Formula, Space group, Method, Result
CsCdZnCl5, #15, r²SCAN+rVV10, mean Bader charge (Cs) 0.87 e; mean Bader charge (Cd) 1.24 e; mean Bader charge (Zn) 1.19 e; mean Bader charge (Cl) -0.66 e
Sr2CrCl6, #14, r²SCAN+U+rVV10, mean Bader charge (Sr) 1.65 e; mean Bader charge (Cr) 1.37 e; mean Bader charge (Cl) -0.78 e
K2LiIF6, #2, r2SCAN, mean Bader charge (K) 0.89 e; mean Bader charge (Li) 0.92 e; mean Bader charge (I) 1.89 e; mean Bader charge (F) -0.77 e
Sr2TiNbO6, #12, r²SCAN+U, mean Bader charge (Sr) 1.63 e; mean Bader charge (Ti) 2.24 e; mean Bader charge (Nb) 2.65 e; mean Bader charge (O) -1.36 e
Ba2Cu(AsO4)2, #12, r²SCAN+U, mean Bader charge (Ba) 1.68 e; mean Bader charge (Cu) 1.24 e; mean Bader charge (As) 2.77 e; mean Bader charge (O) -1.27 e
Hg2GePo4, #82, r²SCAN+rVV10, mean Bader charge (Hg) 0.00 e; mean Bader charge (Ge) 0.19 e; mean Bader charge (Po) -0.05 e
TaPd8Al2, Immm, r2SCAN, mean Bader charge (Ta) 1.62 e; mean Bader charge (Pd) -0.68 e; mean Bader charge (Al) 1.89 e
Ca2ZnIn2, #12, r2SCAN, mean Bader charge (Ca) 1.36 e; mean Bader charge (Zn) -0.60 e; mean Bader charge (In) -1.06 e
C7H5Cl3O, #14, r²SCAN+rVV10, mean Bader charge (C) 0.21 e; mean Bader charge (H) 0.08 e; mean Bader charge (O) -1.16 e; mean Bader charge (Cl) -0.22 e
Li2C2N8·2H2O, #2, r²SCAN+rVV10, mean Bader charge (Li) 0.90 e; mean Bader charge (C) 1.06 e; mean Bader charge (O) -1.34 e; mean Bader charge (N) -0.47 e; mean Bader charge (H) 0.63 e
La4CuIn12, #229, r2SCAN, mean Bader charge (La) 1.27 e; mean Bader charge (Cu) -0.33 e; mean Bader charge (In) -0.40 e
V3Ni2Rh3, #71, r2SCAN, mean Bader charge (V) 1.14 e; mean Bader charge (Ni) -0.32 e; mean Bader charge (Rh) -0.93 e
ThNiSi, #109, r2SCAN, mean Bader charge (Th) 1.74 e; mean Bader charge (Ni) -0.89 e; mean Bader charge (Si) -0.85 e
Hf3Ti2Sn3, P63/mcm, r2SCAN, mean Bader charge (Hf) 1.02 e; mean Bader charge (Ti) 0.99 e; mean Bader charge (Sn) -1.68 e
Ca2MnGeO6, P21/c, r²SCAN+U, mean Bader charge (Ca) 1.60 e; mean Bader charge (Mn) 2.03 e; mean Bader charge (Ge) 2.55 e; mean Bader charge (O) -1.30 e
AlPSe4, #23, r²SCAN+rVV10, mean Bader charge (Al) 2.24 e; mean Bader charge (P) 0.51 e; mean Bader charge (Se) -0.69 e
Zr2Fe, #12, r2SCAN, mean Bader charge (Zr) 0.83 e; mean Bader charge (Fe) -1.65 e
Ni2CoV3(PO4)6, #1, r²SCAN+U, mean Bader charge (Ni) 1.47 e; mean Bader charge (Co) 1.53 e; mean Bader charge (V) 2.31 e; mean Bader charge (P) 3.90 e; mean Bader charge (O) -1.45 e
TaWB, Cmcm, r2SCAN, mean Bader charge (Ta) 1.27 e; mean Bader charge (W) -0.16 e; mean Bader charge (B) -1.11 e
CaLa2Pd4Ge3, #115, r2SCAN, mean Bader charge (Ca) 1.27 e; mean Bader charge (La) 1.57 e; mean Bader charge (Pd) -0.85 e; mean Bader charge (Ge) -0.35 e
Zr2NiZn16, #160, r2SCAN, mean Bader charge (Zr) 1.47 e; mean Bader charge (Ni) -0.41 e; mean Bader charge (Zn) -0.16 e
Ba2ZnBiAs, #11, r²SCAN+rVV10, mean Bader charge (Ba) 1.32 e; mean Bader charge (Zn) 0.09 e; mean Bader charge (Bi) -1.23 e; mean Bader charge (As) -1.51 e
roubaultite (Cu2U3O8(CO3)2(OH)2·4H2O), -, r²SCAN+U+rVV10, mean Bader charge (Cu) 1.32 e; mean Bader charge (U) 3.07 e; mean Bader charge (H) 0.64 e; mean Bader charge (C) 2.40 e; mean Bader charge (O) -1.15 e
Mg6RuZn12, R-3, r2SCAN, mean Bader charge (Mg) 1.55 e; mean Bader charge (Ru) -2.08 e; mean Bader charge (Zn) -0.60 e